* C7H3F2N [P21/m, #11]: PBEsol0 theoretical direct gap Eg,dir 5.359 eV
* MgBe3Se4 [P-43m, #215]: GW (G₀W₀@r2SCAN) theoretical direct gap Eg,dir 4.174 eV